{"formula": "amorphous InGaZnO4", "case": "Zn atom (bonded to 4 O at 1.93 to 2.05 Å), defect-free, quenched sample 7", "xc": "LAK on r²SCAN geometries", "remark": "such values missed their lab check; a learned potential made the glass", "quadrupole coupling C_Q of ⁶⁷Zn [MHz]": 29.0}